Calculated properties

According to r2SCAN, Sc2Ru3Ir (R-3m, No. 166) has a bulk modulus of 212 GPa.